First-principles data

TiTe<sub>5</sub> in Cmcm
functional: rev-vdW-DF2
V/N: 31.5 A^3/atom

Ge<sub>5</sub>O<sub>6</sub> in F-43m
functional: r²SCAN
V/N: 21.5 A^3/atom

HfZr<sub>2</sub>O<sub>6</sub> in Imma
functional: r²SCAN
V/N: 14.2 A^3/atom

Ti2NbFe2NiAs3 in I-4m2
functional: r²SCAN
V/N: 14.8 A^3/atom

GeSiAs2 in Cm
functional: r²SCAN
V/N: 24.6 A^3/atom

Mg<sub>4</sub>CuAg<sub>3</sub>Sb<sub>4</sub> in I-4m2
functional: r²SCANh
V/N: 21.6 A^3/atom

hexagonal MoBO₃ in P6₃/mmc
functional: HSE06
V/N: 12.5 A^3/atom

LiGa3SnP4 in R3m
functional: r²SCAN+rVV10
V/N: 21.4 A^3/atom